{"formula": "unsupported (001) nanosheet comprising 6 cationic layers of orthorhombic Pca21-HfO2", "case": "polar axis c, 1×2 cell, with 2 × (OH⁻ added on the positive face and H⁺ added on the negative face), doped with 1 Al for Hf and 1 F for O per 52 Å² cell, dopants in the outermost cation layer at the polarization's negative face", "xc": "r2SCAN+rVV10", "remark": "this method missed its lab check", "segregation energy relative to the film center (negative = favorable) [eV per Al]": -1.666}
{"formula": "t-ZrO2 (101) slab in vacuum (P42/nmc, 6 cation layers)", "case": "indexed on a 3.6 × 3.6 × 5.2 Å cell, bare, doped with 1 Al for Zr and 1 interstitial H per 45 Å² cell, dopants in the outermost cation layer", "xc": "one-shot HSE06 on r2SCAN+rVV10 orbitals and geometries", "remark": "the same calculation in r2SCAN+rVV10 missed its lab check; the doped film is only metastable with the dopants in the middle", "segregation energy relative to the film center (negative = favorable) [eV per Al]": -1.677}